Simulation summary

| crystal | system | method | remark | result |
|---|---|---|---|---|
| protonolysis reaction SiBr(NH<sub>2</sub>)<sub>3</sub>(g) + NH<sub>3</sub>(g) → Si(NH<sub>2</sub>)<sub>4</sub>(g) + HBr(g) | - | transition-state theory with Eckart tunneling on PBE0-D3(BJ)//ωB97X-D3(BJ) | the same calculation in ωB97M-V missed its lab check on rates | log10 k<sub>HPL</sub> at 100 °C (k in cm³/molecule/s) -21.0; log10 k<sub>HPL</sub> at 200 °C (k in cm³/molecule/s) -19.5; log10 k<sub>HPL</sub> at 300 °C (k in cm³/molecule/s) -18.5; log10 k<sub>HPL</sub> at 400 °C (k in cm³/molecule/s) -17.8 |
| an intermediate of the gas-phase protolysis Pt(CH3)2CpCl + HCl → Pt(CH3)CpCl2 + CH4 | singlet, whose only reacting bonds are the old Pt-C and the new H-C | ωB97X-D3(BJ) | - | H–C distance (bond formed in the reaction) 1.16 Å; H-C MBO (bond formed on reaction) 0.69 |
| hydroxylated α-cristobalite SiO<sub>2</sub>(101) (single silanols, 4.9 OH/nm²) | surface O atom (bonded to H and Si, and to Zr of the adsorbate; 0.1 Å above the adsorbate-free surface's top heavy atom) beside the adsorbed product of the step O-Zr(NMe2)3* + H → O-Zr(NMe2)2(NMeCH2)* + H2 (earlier: Zr(NMe2)4 binds at O-H and loses NMe2 as HNMe2), θ = 0.61 nm⁻² | r2SCAN on r2SCAN+rVV10 geometries | the product may have lower forms | O Bader charge (ground state) -1.47 e; Bader charge on O in the core-hole state, including the charge of the hole -1.06 e |
| the gas-phase dissociative ionization e⁻ + Cr(CO)5(SMe2) → Cr(CO)5 + Me2S⁺ + 2 e⁻ | - | PBE0-D3(BJ)//ωB97X-D3(BJ) | not checked against measurements | 0 K thermochemical limit for the reaction 9.91 eV |
| clean silver (111) surface | ordered monolayer of the carboxylic acid C11H5F17O2 (R-COOH → RCOO* + ½ H2, R = 1H,1H,2H,2H-perfluorodecyl) | BEEF-vdW on rev-vdW-DF2 geometries | not checked against measurements; a small difference, which magnifies errors | grafting energy per additional molecule between grafting densities of 2.32 and 2.78 nm⁻² (negative = favourable) -2.2 eV; grafting energy per additional molecule between grafting densities of 2.78 and 3.47 nm⁻² (negative = favourable) -1.3 eV |
| gaseous AlMe2(NC4H8) | name: dimethyl(pyrrolidino)aluminium | ωB97M-V//ωB97X-D3(BJ) | - | vertical ionisation energy (VIE) 8.05 eV |
| Si(111), with one OH on each top Si atom | gain peak (mostly the umbrella of CH3 bonded to Si) in the infrared difference spectrum (after less before, reacting groups only, field normal to the surface, 20 cm-1 line width) of the step O-H* + SiMe3(NMe2) → O-SiMe3* + HNMe2, 1.2 nm² cell | r2SCAN+rVV10 | an idealized termination; the product may have lower forms | harmonic vibrational frequency 1270 cm⁻¹ |
| reaction Cu(hfac)(cod)(g) + AlH3(N(CH3)3)(g) → Cu(s) + AlH2(hfac)(g) + cod(g) + N(CH3)3(g) + 1/2 H2(g) | cod: 1,5-cyclooctadiene, hfac: hexafluoroacetylacetonate | rev-vdW-DF2 | this method missed its lab check, putting depositions too far uphill | ΔE<sub>elec</sub> of reaction -0.96 eV; Gibbs free energy of reaction at 200 °C and 1 bar partial pressure of each gas -2.12 eV; Gibbs free energy of reaction at 300 °C and 1 bar partial pressure of each gas -2.35 eV; Gibbs free energy of reaction at 400 °C and 1 bar partial pressure of each gas -2.57 eV |